First-principles data

Formula & Symmetry & Case & Theory & Volume [Å³/atom] \\
\hline
Fe7Ni & Pmmm & -1.5% biaxial strain in the (001) plane & HSE06 & 12.1 \\
Ag2S4SnSr & I222 & -0.8% uniaxial strain along [010] & MS0 & 24.6 \\
Pb4SSnTe4 & R-3m & - & r²SCAN & 32.6 \\
ordered ZnS0.5Se0.5 & R3m & - & r²SCAN & 21.1 \\